DFT results

According to r²SCAN, Mn substituting for Al at the coincidence interface of IrAl(110) with Ta-terminated WC-type TaN(0001) (most compressed Al site substituted (one solute per 1.14 nm²), 9:16 commensurate cells, misorientation 5.9°, TaN strains -0.4% and -4.2%) (remark: not checked against measurements; an idealized interface, with no sites tried inside the TaN) has a solute binding energy relative to a substitutional site in bulk IrAl, negative if bound of 0.33 eV.